| formula | symmetry | theory | remark | energy of formation [eV/atom] |
|---|---|---|---|---|
| Ta2Ge | I4/mcm, #140 | DFT-r2SCAN | - | -0.33 |
| RhLaH6 | R-3m, #166 | DFT-r2SCAN | - | -0.54 |
| MoLi2S4 | I-42m, #121 | optPBE-vdW | - | -0.99 |
| Mg2SnS3 | P3m1, #156 | DFT-r2SCAN | - | -1.12 |
| Pt12NbZrSb2 | I4/mmm, #139 | MS-PBEl | doubtful: it includes the strain energy of another functional's geometry | -0.51 |
| Nb2Pt2Se5Te3 | P3m1 | OFR2 | doubtful: it includes the strain energy of another functional's geometry | -0.55 |
| Cs6O2ClBr | Cmmm, #65 | DFT (LDA) | doubtful: it includes the strain energy of another functional's geometry | -1.53 |
| GeBi2Se4 | R-3m, #166 | DFT-PBEsol | - | -0.10 |